DFT results

PBEsol ΔSCF on r2SCAN+rVV10 geometries gives a surface Ta atom (bonded to H and 10 Ta, and to C of the adsorbate; 0.1 Å above the adsorbate-free surface's top heavy atom; one of 3 alike) beside the adsorbed product of the step Et* → CH2=CH2* + H* (earlier: Et is adsorbed alone) on bare (110)-oriented tantalum surface (θ = 0.81 nm⁻²) (remark: the product may have lower forms) a Ta 4f7/2 binding energy (referenced to the Fermi level, calibrated to one measured line) of 22.12 eV and a Ta 4f7/2 relative binding energy (substrate line set to zero) of 0.55 eV. PBEsol ΔSCF on r2SCAN+rVV10 geometries gives a surface Ta atom (bonded to 5 N, and to O of the adsorbate; 0.6 Å below the adsorbate-free surface's top heavy atom) beside intact adsorbed AlMe2(OiPr) on bare cubic TaN(100), distorted (coverage 0.65 per nm²) (remark: its lab check passed, but had no case like this; the thin slab distorts; the surface is metastable, as it has a lower form; the slab is probably too thin, so it may be 0.4 eV off; its calibration, in a metal, may not carry over) a Ta 4f7/2 binding energy (referenced to the Fermi level, calibrated to one measured line) of 23.83 eV.